Crystal; Space group; System; Method; Result
Fe₅Ni₃; Cmmm; (001)-oriented surface, top layer Fe₂Ni₂, then Fe₃Ni and, on the other side, top layer Fe₃Ni, then Fe₂Ni₂; r²SCAN; "mean E_surf 2.38 J/m2; isotropic part of the mean tensile surface stress 2.4 N/m"
Gd₃NbO₇; P1̄; (010)-oriented surface, top layer half a layer of O, then 2 O, 2 Gd, 2 Gd, 2 O, 2 O and 2 O and, on the other side, top layer half a layer of O, then 2 O, O, Gd₂Nb₂, O, 2 O, 2 O and 2 O; r²SCAN; "mean E_surf 1.06 J/m2; occupied surface-state energy referenced to the valence band top 0.20 eV; isotropic part of the mean tensile surface stress 1.2 N/m"
LaMgNi₄; F4̄3m; (111)-oriented surface, top layer half a layer of Ni, then La and, on the other side, top layer half a layer of Ni, then Mg; r²SCAN; "mean E_surf 1.55 J/m2; isotropic part of the mean tensile surface stress 2.7 N/m"
CoPd₃Cu₂; P4/mmm; (001)-oriented surface, top layer Pd, then Cu, Pd and Co and, on the other side, top layer Cu, then Pd and Co; r²SCAN; "mean E_surf 1.83 J/m2; isotropic part of the mean tensile surface stress 0.8 N/m"
CaCu5-type LaCu₅; -; (0001)-oriented surface, top layer 3 Cu, then LaCu₂ and, on the other side, top layer LaCu₂, then 3 Cu; r²SCAN; "mean E_surf 1.35 J/m2; isotropic part of the mean tensile surface stress 1.7 N/m"
BaIr2In9; P6/mmm; (0001) surface, ending in Ba (out of BaIr2In3) over 6 In and, on the other side, ending in Ir2In3 (out of BaIr2In3) over 6 In; r²SCAN; "mean E_surf 0.89 J/m2; isotropic part of the mean tensile surface stress 0.8 N/m"
ω-FeCu₂Al₇; -; (001)-oriented surface, top layer 4 Cu, then 4 Al and, on the other side, top layer 4 Al, then Al; r²SCAN; "mean E_surf 1.65 J/m2; isotropic part of the mean tensile surface stress 0.4 N/m"
Ba₁₀Cu₅O₁₇; P1̄; (010)-oriented surface, top layer O, then Ba and Cu and, on the other side, top layer BaO, then O and Cu; r²SCAN; "mean E_surf 0.75 J/m2; isotropic part of the mean tensile surface stress 0.7 N/m"
ScAu; Pm-3m; (111) surface, ending in Au over Sc and, on the other side, ending in Sc over Au; r²SCAN; "mean E_surf 1.36 J/m2; isotropic part of the mean tensile surface stress 1.5 N/m"
Nb₄WMo₃; P4/mmm; (001)-oriented surface, top layer Nb, then Mo, Nb, Mo, Nb and W and, on the other side, top layer Mo, then Nb and W; r²SCAN; "mean E_surf 3.40 J/m2; isotropic part of the mean tensile surface stress 1.8 N/m"
Magnéli phase V₅O₉; -; (001)-oriented surface, top layer O, then V₂O and, on the other side, top layer O, then O and 2 V; r²SCAN; "mean E_surf 1.28 J/m2; isotropic part of the mean tensile surface stress -0.1 N/m"
Y₄Co₂InGe₄; C2/m; (100)-oriented surface, top layer In, then Ge and, on the other side, top layer Ge, then Y; r²SCAN; "mean E_surf 1.20 J/m2; isotropic part of the mean tensile surface stress 0.4 N/m"
MgNi₆Si₆; P6/mmm; (0001)-oriented surface, top layer MgSi₂, then 3 Ni and, on the other side, top layer 3 Ni, then Si; r²SCAN; "mean E_surf 1.76 J/m2; isotropic part of the mean tensile surface stress 1.3 N/m"
CuGaTeSe; Cc; (110)-oriented surface, top layer Se, then Ga, Se and Ga and, on the other side, top layer Cu, then Te; r2SCAN+rVV10; "mean E_surf 0.60 J/m2; isotropic part of the mean tensile surface stress 0.1 N/m"
YZr₄O₉; P1; (101̄)-oriented surface, top layer 2 O, then 2 O and Zr and, on the other side, top layer 4 O, then Zr; r²SCAN; "mean E_surf 0.83 J/m2; occupied surface-state energy referenced to the valence band top 0.17 eV; isotropic part of the mean tensile surface stress 2.2 N/m"
Ba₈In₈O₁₉; Cm; (010)-oriented surface, top layer Ba, then In₂O₄ and, on the other side, top layer 3 Ba, then 4 O; r²SCAN; "mean E_surf 0.92 J/m2; unoccupied surface-state position below the conduction band edge 0.41 eV; isotropic part of the mean tensile surface stress 0.9 N/m"
Sc₄As₃Te; P6₃/mmc; (101̄1)-oriented surface, top layer Te, then Sc, Sc, Sc, As, As, ScAs, Sc, Te, As and Sc and, on the other side, top layer Te, then Sc, Sc, As, ScAs, Te, As and Sc; r²SCAN; "mean E_surf 1.09 J/m2; isotropic part of the mean tensile surface stress 1.3 N/m"
Fe₅B₆; Cmmm; (001)-oriented surface, top layer Fe₃B₂, then Fe₂B₄ and, on the other side, top layer Fe₂B₄, then Fe₃B₂; r²SCAN; "mean E_surf 2.75 J/m2; isotropic part of the mean tensile surface stress 1.4 N/m"
MgRu₂Ga₂; P4/mbm; (110)-oriented surface, top layer 2 Mg, then Ru and, on the other side, top layer Ru, then Ga; r²SCAN; "mean E_surf 1.89 J/m2; isotropic part of the mean tensile surface stress 1.4 N/m"
α-Zr₅Si₄; -; (001)-oriented surface, top layer half a layer of Zr, then Zr and Si; r²SCAN; "mean E_surf 2.02 J/m2; isotropic part of the mean tensile surface stress 1.6 N/m"
ZnIrF₆; R3̄; (0001)-oriented surface, top layer 3 F, then Ir and, on the other side, top layer Zn, then 3 F; r²SCAN; "mean E_surf 0.66 J/m2; isotropic part of the mean tensile surface stress -1.6 N/m"
LaIr3Si7; R-3c; (0001) surface, ending in La over 3 Si and, on the other side, ending in 3 Si over Ir3Si; r²SCAN; "mean E_surf 1.71 J/m2; isotropic part of the mean tensile surface stress 2.3 N/m"
Sr2Pt3AuSi4; P-4m2; (101) surface, ending in AuSi over PtSi and, on the other side, ending in 2 Sr over PtSi; r²SCAN; "mean E_surf 1.15 J/m2; isotropic part of the mean tensile surface stress 1.4 N/m"
Zr8N7; C2/m; (110) surface, ending in 2 Zr over 2 N, 2 Zr and 2 N and, on the other side, ending in N over 2 Zr; r²SCAN; "mean E_surf 2.25 J/m2; isotropic part of the mean tensile surface stress 1.2 N/m"